DFT results

crystal; symmetry; system; functional; remark; ⁹¹Zr anisotropic hyperfine coupling constant b (A∥ = a + 2b) [MHz]
monoclinic ZrO2; P21/c; Cu on Zr's site, charge -2, spin 1/2, about C1 symmetry, nucleus: Zr with 7 O at 1.99 to 2.29 Å, 3.75 Å from the atom with the most spin; DD-PBE0 on HSE06 geometries; "hardly checked against measurements for such a metal; the isotropic part lacks core polarization"; -0.85